Compound & Space group & Theory & Result \\
\hline
Ba$_{8}$IrAu$_{2}$Zn & P2/m & r²SCAN & elastic modulus c$_{44}$ 8.0 GPa; elastic modulus c$_{55}$ 10.8 GPa; elastic modulus c$_{66}$ 7.8 GPa; elastic modulus c$_{15}$ 0.6 GPa; elastic modulus c$_{25}$ 0.0 GPa; elastic modulus c$_{35}$ 0.8 GPa \\
cobalt monogermanide (CoGe) & P6$_{3}$/mmc & r²SCAN & Co 3d orbital occupancy per atom 8.0; DOS-weighted average of E − E$_{F}$ over occupied Co 3d states -1.68 eV; Ge 4s orbital occupancy per atom 1.5; DOS-weighted average of E − E$_{F}$ over occupied Ge 4s states -8.84 eV; Ge 4p orbital occupancy per atom 2.8; DOS-weighted average of E − E$_{F}$ over occupied Ge 4p states -3.54 eV \\
SeF & P1 & r2SCAN+rVV10 & Se 4p orbital occupancy per atom 3.3; occupied Se 4p band center relative to the valence band maximum -3.07 eV; F 2p orbital occupancy per atom 5.3; occupied F 2p band center relative to the valence band maximum -5.53 eV \\
ScGa & P4/mmm & r²SCAN & colour parameter L* 75; a* (CIELAB colour) 0.00; CIE b* -5; C*$_{ab}$ 5 \\